| compound | symmetry | functional | remark | result |
|---|---|---|---|---|
| Al6CuPt | #123 | MACE-MPA-0 (machine-learned potential) | - | elastic constant C44 14.10 GPa; Poisson's ratio (Hill average) 0.407; longitudinal speed of sound in a polycrystal 4.936 km/s; transverse speed of sound in a polycrystal 1.952 km/s; elastic Debye temperature 267.8 K |
| EuMg6In2 | P4/mmm | PBEsol+SOC | - | largest spin moment on one atom 6.532 μB; largest orbital moment on one atom, in size 0.342 μB |
| Bi3Pt4Sc4Sb | #215 | r2SCANh | doubtful: the k-mesh, or the interpolation on it, may be too coarse | calculated band gap 0.2 eV |
| InGa4PBi4 | #160 | HSE06 | - | volume 31 Å³ per atom |
| SrCr2Sb2 | P-3m1 | LDA | - | magnetic moment 1.5 μB per atom |
| Al4ScP5 | #82 | B1WC | - | calculated smallest direct gap 2.708 eV |
| InGa2PSb2 | P3m1 | r2SCAN | doubtful; metallic, and in good metals electrons carry most of the heat; the lattice part leaves out scattering by electrons, so may be too high | lattice thermal conductivity along the c axis at 300 K 7.317 W/(m K) |
| Zr2MgSi | #123 | SG4 | without LO-TO splitting | highest zone-center phonon 333 cm⁻¹ |
| Ga2IBr | #12 | optPBE-vdW | - | volume 37 Å³ per atom |
| NiAs-type SnAu | - | LDA (VWN) | - | density of states within about 0.4 eV of the Fermi level 0.342 states/eV per atom |
| SrAg2GaAl | Imm2 | r2SCAN+D3(BJ) | - | density of states within about 0.2 eV of the Fermi level 0.368 states/eV per atom |
| W2Cr3Fe | Amm2 | MACE-MPA-0 (machine-learned potential) | - | lowest optical phonon at the zone centre (negative if imaginary) 108.8 cm⁻¹ |